Calculated properties

## bare (111) face of copper, reaction HfCl4 → HfCl3* + Cl* at a full inhibitor layer of butanethiol (bound by BuSH → C4H9S* + ½ H2; 6.1 per nm²), 1.48 nm² slab cell, gas phase at 10 Pa
transition-state theory on rev-vdW-DF2//r²SCAN+rVV10 results
remark: not checked against measurements; a higher saddle may lie on the way; an inhibitor lifts off the surface, over an unknown barrier; includes a rearrangement of the surface; the inhibitors move aside, over an unknown barrier; with estimated vibrations
Arrhenius parameter E_a for the rate constant from the adsorbed state at 250 °C: 2.27 eV
log10 of the rate constant from the adsorbed state in s⁻¹ at 250 °C: -9.1
base-10 logarithm of the reactive sticking coefficient, 250 °C: -23.9

## gas-phase dissociation Hmmp → CH3OCHC(CH3)2OH + H, parent molecule: 1-methoxy-2-methyl-2-propanol
B2GP-PLYP-D3(BJ)//ωB97X-D3(BJ) results
remark: not checked against measurements
BDE(0 K): 4.00 eV

## HBr on anatase TiO2(101) after fluorination to 5.2 terminal and 5.2 bridging F per nm², non-dissociative adsorption, θ = 0.86 nm⁻²
r²SCAN+rVV10 results
d_min(H···F) for Br-H···F hydrogen bonds donated by the adsorbate: 2.15 Å
maximum adsorption-induced Br–H bond length change: 0.003 Å

## intermediate (IM) on the aqueous-phase pathway for In–N bond breaking by HBr in the InCl2(H2O)-NH2 cluster model of InN, 3 further explicit waters, etchant at 1 mol/L, its parts already together, a path on which the metal first binds the new group; at this point: with the bond whole and a new group other than water on the metal
ωB97M-V/SMD//B3LYP-D4 results
In-N Wiberg bond order (bond to the leaving group): 0.33
IAO charge on the central In atom: 1.17 e
IAO-derived partial atomic charge on the N being displaced: -0.81 e
Wiberg index of the In–Br bond just formed: 0.67